First-principles data

| formula | space group | functional | result |
|---|---|---|---|
| magnesium titanium oxide Mg3Ti2O7 | Cmc21 | DFT (r2SCAN) | root-mean-square displacement of Mg along one axis at 0 K 0.053 Å; root-mean-square displacement of Ti along one axis at 0 K 0.039 Å; root-mean-square displacement of O along one axis at 0 K 0.055 Å |
| CaMn3O13P3 | P21/m | r2SCAN+U | root-mean-square displacement of Ca along one axis at 0 K 0.053 Å; root-mean-square displacement of Mn along one axis at 0 K 0.041 Å; root-mean-square displacement of P along one axis at 0 K 0.041 Å; root-mean-square displacement of O along one axis at 0 K 0.060 Å |
| Er2O2CN2 | P-3m1 | DFT (r2SCAN) | root-mean-square displacement of Er along one axis at 0 K 0.029 Å; root-mean-square displacement of C along one axis at 0 K 0.057 Å; root-mean-square displacement of O along one axis at 0 K 0.051 Å; root-mean-square displacement of N along one axis at 0 K 0.063 Å |
| YNiAl4Ge2 | R-3m | DFT (r2SCAN) | root-mean-square displacement of Y along one axis at 0 K 0.039 Å; root-mean-square displacement of Ni along one axis at 0 K 0.039 Å; root-mean-square displacement of Al along one axis at 0 K 0.052 Å; root-mean-square displacement of Ge along one axis at 0 K 0.040 Å |
| AgThPO | P4/nmm | DFT (r2SCAN) | root-mean-square displacement of Th along one axis at 0 K 0.028 Å; root-mean-square displacement of Ag along one axis at 0 K 0.043 Å; root-mean-square displacement of P along one axis at 0 K 0.049 Å; root-mean-square displacement of O along one axis at 0 K 0.056 Å |
| calcium lanthanum tantalum nitride Ca2LaTaN4 | Pmn21 | DFT (r2SCAN) | root-mean-square displacement of Ca along one axis at 0 K 0.047 Å; root-mean-square displacement of La along one axis at 0 K 0.035 Å; root-mean-square displacement of Ta along one axis at 0 K 0.029 Å; root-mean-square displacement of N along one axis at 0 K 0.058 Å |
| NaTiF4 | Pbcn | r2SCAN+U | root-mean-square displacement of Na along one axis at 0 K 0.069 Å; root-mean-square displacement of Ti along one axis at 0 K 0.042 Å; root-mean-square displacement of F along one axis at 0 K 0.067 Å |
| rubidium gold sulfide RbAu3S2 | P-3m1 | r2SCAN+rVV10 | root-mean-square displacement of Rb along one axis at 0 K 0.062 Å; root-mean-square displacement of Au along one axis at 0 K 0.044 Å; root-mean-square displacement of S along one axis at 0 K 0.056 Å |
| dysprosium cadmium telluride Dy2CdTe4 | Fd-3m | r2SCAN+rVV10 | root-mean-square displacement of Dy along one axis at 0 K 0.039 Å; root-mean-square displacement of Cd along one axis at 0 K 0.046 Å; root-mean-square displacement of Te along one axis at 0 K 0.041 Å |
| lithium lanthanum arsenide Li3LaAs2 | P-3m1 | DFT (r2SCAN) | root-mean-square displacement of Li along one axis at 0 K 0.094 Å; root-mean-square displacement of La along one axis at 0 K 0.036 Å; root-mean-square displacement of As along one axis at 0 K 0.043 Å |
| Pd-Sn compound PdSn4 | Ccce | DFT (r2SCAN) | root-mean-square displacement of Pd along one axis at 0 K 0.040 Å; root-mean-square displacement of Sn along one axis at 0 K 0.043 Å |
| NiGa(BO3)2 | P-1 | r2SCAN+U | root-mean-square displacement of Ni along one axis at 0 K 0.034 Å; root-mean-square displacement of Ga along one axis at 0 K 0.036 Å; root-mean-square displacement of B along one axis at 0 K 0.050 Å; root-mean-square displacement of O along one axis at 0 K 0.051 Å |
| barium zirconium oxide Ba4ZrO6 | R-3c | DFT (r2SCAN) | root-mean-square displacement of Ba along one axis at 0 K 0.039 Å; root-mean-square displacement of Zr along one axis at 0 K 0.034 Å; root-mean-square displacement of O along one axis at 0 K 0.064 Å |
| strontium vanadium oxide Sr2VO4 | P21/c | r2SCAN+U | root-mean-square displacement of Sr along one axis at 0 K 0.041 Å; root-mean-square displacement of V along one axis at 0 K 0.039 Å; root-mean-square displacement of O along one axis at 0 K 0.064 Å |
| Ca2AlWO6 | P21/c | r2SCAN+U | root-mean-square displacement of Ca along one axis at 0 K 0.048 Å; root-mean-square displacement of Al along one axis at 0 K 0.043 Å; root-mean-square displacement of W along one axis at 0 K 0.025 Å; root-mean-square displacement of O along one axis at 0 K 0.055 Å |
| CuSmCaO3Cl | P4/nmm | DFT (r2SCAN) | root-mean-square displacement of Ca along one axis at 0 K 0.051 Å; root-mean-square displacement of Sm along one axis at 0 K 0.032 Å; root-mean-square displacement of Cu along one axis at 0 K 0.039 Å; root-mean-square displacement of O along one axis at 0 K 0.059 Å; root-mean-square displacement of Cl along one axis at 0 K 0.059 Å |
| TaSbF10 | P-1 | r2SCAN+rVV10 | root-mean-square displacement of Ta along one axis at 0 K 0.036 Å; root-mean-square displacement of Sb along one axis at 0 K 0.037 Å; root-mean-square displacement of F along one axis at 0 K 0.070 Å |
| B35 SnCo | - | DFT (r2SCAN) | root-mean-square displacement of Co along one axis at 0 K 0.042 Å; root-mean-square displacement of Sn along one axis at 0 K 0.036 Å |
| half-Heusler NiHfSi | - | DFT (r2SCAN) | root-mean-square displacement of Hf along one axis at 0 K 0.028 Å; root-mean-square displacement of Ni along one axis at 0 K 0.037 Å; root-mean-square displacement of Si along one axis at 0 K 0.045 Å |
| double perovskite DyBa2SbO6 | - | DFT (r2SCAN) | root-mean-square displacement of Ba along one axis at 0 K 0.037 Å; root-mean-square displacement of Dy along one axis at 0 K 0.028 Å; root-mean-square displacement of Sb along one axis at 0 K 0.027 Å; root-mean-square displacement of O along one axis at 0 K 0.063 Å |
| barium iron platinum oxide Ba3Fe2PtO9 | P63mc | r2SCAN+U | root-mean-square displacement of Ba along one axis at 0 K 0.035 Å; root-mean-square displacement of Fe along one axis at 0 K 0.037 Å; root-mean-square displacement of Pt along one axis at 0 K 0.025 Å; root-mean-square displacement of O along one axis at 0 K 0.060 Å |
| calcium yttrium silver telluride CaYAgTe3 | Pnma | r2SCAN+rVV10 | root-mean-square displacement of Ag along one axis at 0 K 0.048 Å; root-mean-square displacement of Ca along one axis at 0 K 0.059 Å; root-mean-square displacement of Y along one axis at 0 K 0.042 Å; root-mean-square displacement of Te along one axis at 0 K 0.040 Å |
| rubidium tetrathiotungstate (Rb2WS4) | Pnma | r2SCAN+rVV10 | root-mean-square displacement of Rb along one axis at 0 K 0.057 Å; root-mean-square displacement of W along one axis at 0 K 0.037 Å; root-mean-square displacement of S along one axis at 0 K 0.065 Å |
| HgWO4 | C2/c | DFT (r2SCAN) | root-mean-square displacement of Hg along one axis at 0 K 0.035 Å; root-mean-square displacement of W along one axis at 0 K 0.030 Å; root-mean-square displacement of O along one axis at 0 K 0.060 Å |